First-principles data

Task: estimate the r2SCAN+rVV10 on rescaled rev-vdW-DF2 geometries result for one In atom filling a single Si vacancy 3.3 Å beneath the Ni/Si-terminated (010) facet of NiSi (lattice constants ordered b < a < c) (remark: the same calculation in rev-vdW-DF2 missed its lab check on pure metals).
Answer: formation energy of substitutional In at the Si site relative to InH₃(g) − 3/2 H₂(g) and Si(s) -0.79 eV and energy change on moving the impurity to this site from an equivalent site 5.0 Å below the surface -0.15 eV